DFT results

GGA-PBEsol gives Al replacing Ge (Al(Ge)) in Cr3Ge (#223) (site fraction 1/8) an energy of substitution of 0.29 eV.
HSE gives Ti replacing Cu (Ti(Cu)) in triclinic CuWO4 (site fraction 1/4) (remark: not the ground state) an energy of substitution of -5.22 eV.
HSE predicts that Ga replacing B (Ga(B)) in ZrCo2BSi (#107) (site fraction 1/5) has an energy of substitution of 1.17 eV.
r²SCAN gives Sn replacing Bi (Sn(Bi)) in Sc2Zr2BiAs (#107) (site fraction 1/5) an energy of substitution of -0.13 eV.
r²SCAN gives Cl substituting for F (3-fold site) in Na2ThF6 (P321) (1 in 18) an energy of substitution of 2.30 eV.
LDA gives Ge replacing Ti (Ge(Ti)) in L21 TiCu2Al (site fraction 1/8) (remark: doubtful: it includes the strain energy of another functional's geometry) an energy of substitution of 1.53 eV.
r²SCAN+rVV10 gives Al replacing Si (Al(Si)) in CaMnRuSi2 (#119) (site fraction 1/10) (remark: doubtful: it includes the strain energy of another functional's geometry) an energy of substitution of 1.16 eV.
r²SCAN predicts that Hf replacing Np (Hf(Np)) in NpP (#225) (site fraction 1/16) (remark: doubtful: it includes the strain energy of another functional's geometry) has an energy of substitution of -0.32 eV.
PET-OMat-S (machine-learned potential) gives As substituting for Si (next to 6 Co, 1 Fe and 6 Si) in FeCo3Si4 (R3) (1 in 16) an energy of substitution of 1.40 eV.
PET-OMAD-S (machine-learned potential) predicts that Sb substituting for Hf (site 2 of 2) in Hf2TaSnS8 (P3m1) (1 in 8) (remark: doubtful: it includes the strain energy of another functional's geometry) has an energy of substitution of 4.57 eV.
HSE predicts that Mo replacing Ta (Mo(Ta)) in C15 TaCr2 (site fraction 1/8) has an energy of substitution of 1.01 eV.
LDA gives Ni replacing Ir (Ni(Ir)) in RuIr3 (#194) (site fraction 1/18) (remark: doubtful: it includes the strain energy of another functional's geometry) an energy of substitution of 0.16 eV.
GGA-PBEsol gives Ta substituting for U in UCuSb (P63/mmc) (1 in 12) an energy of substitution of 0.73 eV.
SevenNet-l3i5 (machine-learned potential) gives Nb replacing Ti (Nb(Ti)) in CsCl-type TiRu (site fraction 1/16) an energy of substitution of 1.29 eV.
PET-OMat-S (machine-learned potential) predicts that Ag substituting for Au (site 1 of 3) in Ba2Au4Sn3Sb (C222) (1 in 12) has an energy of substitution of 0.46 eV.
r²SCAN predicts that In replacing Mo (In(Mo)) in A15 Mo3Ge (site fraction 1/24) has an energy of substitution of 2.79 eV.
GGA-PBEsol gives Cu replacing Ni (Cu(Ni)) (next to 3 Co, 2 Fe and 7 Ni) in FeCo7Ni4 (#8) (site fraction 1/12) an energy of substitution of 0.33 eV.
HSE predicts that Hf replacing Ti (Hf(Ti)) in MgTi3N (#166) (site fraction 1/21) has an energy of substitution of 0.32 eV.
r²SCAN predicts that Ge replacing Al (Ge(Al)) in Sr2CaPt7Al2 (#12) (site fraction 1/6) has an energy of substitution of 0.99 eV.
PET-OMat-S (machine-learned potential) gives Hg replacing Ga (Hg(Ga)) in Zr2Pt2GaAl (#187) (site fraction 1/6) an energy of substitution of 1.22 eV.
GGA-PBEsol predicts that S replacing O (S(O)) (next to 2 Ta) in cubic pyrochlore Ca2Ta2O7 (site fraction 1/28) has an energy of substitution of 4.49 eV.
GGA-PBEsol gives Li replacing Cu (Li(Cu)) (site 2 of 2) in famatinite-type Cu3AsSe4 (site fraction 1/12) an energy of substitution of -1.36 eV.
r²SCAN predicts that Mg replacing Ti (Mg(Ti)) (site 2 of 2) in Ta5Ti3C8 (#21) (site fraction 1/6) has an energy of substitution of 2.76 eV.
r²SCAN predicts that Nb replacing Cr (Nb(Cr)) in L12 CrPt3 (#221) (site fraction 1/8) has an energy of substitution of -1.95 eV.